DFT results

Formula; Symmetry; Functional; Mean bond length between the Ge site and its 8 nearest neighbours [angstrom]
NiPtIr₂Ge₄; Pm; PBEsol; 2.622